Calculated properties

| formula | space group | system | method | result |
|---|---|---|---|---|
| w-BN | - | -4.5% strain along [11-20], no Poisson relaxation | GGA-PBEsol | strain-induced change in total energy 39.30 meV per atom; tension-positive uniaxial stress -49.24 GPa |
| V4Fe | I4/m | external pressure of 6 GPa | GGA-PBEsol | min. optical phonon freq. at Γ (imag. as negative) 199.0 cm^-1 |